Calculated properties

According to r²SCAN+rVV10, Sn on Se's site in orthorhombic Sb2Se3 (Pnma) (on the 4c site with 3 Sb neighbours at a mean 2.87 Å) has a QTAIM charge of the Sn atom with the defect in the +4 charge state of 0.87 e, a QTAIM charge of the Sn atom with the defect in the +2 charge state of 0.67 e, a QTAIM charge of the Sn atom with the defect in the 0 charge state of 0.39 e and a QTAIM charge of the Sn atom with the defect in the -2 charge state of 0.05 e.